HfZrO₄ (hafnium zirconate) (space group No. 7), tungsten incorporated on the hafnium sublattice, polar orthorhombic phase, Hf and Zr in alternate (001) planes, charge -1, spin 3/2, about C1 symmetry, nucleus: Zr with 7 O at 2.05 to 2.24 Å, 3.41 Å from the atom with the most spin; DD-PBE0 on HSE06 geometries (remark: not checked against measurements; the sign means little, as η is near 1); ⁹¹Zr quadrupole coupling constant CQ: -16.4 MHz